First-principles data

According to PBEsol, In₅Ga₂N₃As₄ (space group R3m, #160) has a formation energy of 0.09 eV/atom.

According to LDA, CaZn3Au4 (space group P4/mmm) (remark: doubtful: it includes the strain energy of another functional's geometry) has a formation energy of -0.32 eV/atom.

At the WC level, HfTa₃Nb₄ (space group P4/mmm, #123) (remark: doubtful: it includes the strain energy of another functional's geometry) shows a formation energy of 0.04 eV/atom.

At the SevenNet-0 (machine-learned potential) level, Cd6Te4SSe (space group Cm) shows a formation energy of -0.53 eV/atom.